First-principles data

When the WSe₂(0001)/SrMg₂Sb₂(0001) heterojunction is calculated with r2SCAN+rVV10 with HSE06 band edges, the VBO (film − the substrate) is -0.836 eV and the CBO (film − the substrate) is -0.715 eV.
When a Mn₂Au(110) contact to hexagonal CuI(101̄0) is calculated with r2SCAN+rVV10 with HSE06 band edges (remark: this method failed a lab check: a barrier's change between two metals on one substrate), the E_c − E_F at the interface is 1.53 eV and the E_F − E_v at the interface is 1.07 eV.